Simulation summary

r2SCAN+rVV10 gives C1 I5 Y4 [#12] (wavelength: 633, thickness: 10) a minimum plasma frequency over polarization directions of 0.44 eV, a transparency bandwidth above the lowest plasmon energy of 0.00 eV, a power reflection coefficient at 633 nm of 27 %, a localised surface plasmon Q factor (−ε1/ε2) for 633 nm light of 0.00, a CIE 1976 lightness (L*) of 54 and a CIELAB a* of 6. GGA-PBE predicts that AgAsSe2 [R-3m] has a magnetic moment of 0.00 μB per atom. r2SCAN+rVV10 gives Ga4 S4 Sn1 [#205] a magnetic moment of 0.00 μB per atom. r2SCAN with spin-orbit coupling predicts that Ag3 Cl1 Te1 [#146] has a fraction of the CBM spin texture along a single axis (r2SCAN) of 50 %, a r²SCAN spin-splitting energy ΔE at the CBM of 55 meV, a r2SCAN share of the spin texture along one axis near the VBM of 87 %, a r2SCAN spin splitting at the valence band maximum of 69 meV and an αR (CBM, r2SCAN) of 0.65 eV Å. r2SCAN, of the electrons alone, at long wavelengths gives silver hexacyanoiridate(III) [#12] a refractive index n of 1.809 and a birefringence of 0.067. r2SCAN, from the optical spectrum predicts that Li4Pd2SiAs [P-4m2] has a plasma frequency of the Drude term of 5.67 eV. LAK predicts that Au1 Ca3 Na2 Sb3 [#38] has a magnetic moment of 0.00 μB per atom. r2SCAN+rVV10 gives fluoroperovskite caesium calcium fluoride an average volume per atom of 18.1 A^3/atom. r2SCAN meta-GGA predicts that Ac1 Ge1 Ni4 [#187] has a r2SCAN resistivity of a square wire of width 8 nm at 300 K of 22.5 μΩ-cm. r2SCAN meta-GGA gives Cl2 I1 La2 N1 [#46] a calculated energy band gap of 3.52 eV. r2SCAN meta-GGA gives Cd2 In1 Y1 [#123] a formation energy from the elements of -0.40 eV atom⁻¹. r2SCAN meta-GGA predicts that indium triphosphide [#166] has a formation energy from the elements of -0.14 eV atom⁻¹.